Calculated properties

## Zr-Co-Ga compound Zr₅Co₂Ga [I4/mcm, no. 140], Sn incorporated on the Ga sublattice, 1 of 4 replaced
r²SCAN results
ΔE_sub: -0.03 eV

## CdZn5SSe5 [Cm], neutral Zn vacancy (site 2 of 5), 36-atom cell, from the pure elements
r²SCAN results
formation enthalpy: 3.78 eV

## cesium thallium antimonide Cs₂TlSb [P2₁/m, no. 11]
MS0 results
remark: doubtful
CBM effective mass: 0.79 m_e

## V2MoS6 [C2/m], sheet, 2 layers
HSE06+D3(BJ) results
vacuum work function: 5.77 eV

## erbium vanadium oxide ErVO₄ [I4₁/a, no. 88], (001) slab, film 11.0 angstroms in thickness
HSE06 results
IP: 8.41 eV

## SrRh4Si3 [P4/mmm]
HSE06 results
N(E) within ~0.4 eV of E_F: 0.296 states/eV per atom

## Ti-Nb-Al compound Ti₃Nb₃Al₁₀ [Cmmm, no. 65], Zr incorporated on the Nb sublattice (next to 12 Al), 1 of 6 replaced
PBEsol results
N(E) within ~0.4 eV of E_F: 0.537 states/eV per atom

## WMo, (100) film, about 8 Å thick, with Ta for the outermost Mo
LDA results
calculated band gap E_g: 0.00 eV